Computed values

Compound  Symmetry  Theory  Mean distance from the Al site to its first shell of neighbours [Å]
Al6Se7  P2_1/m  DFT (PBEsol)  2.685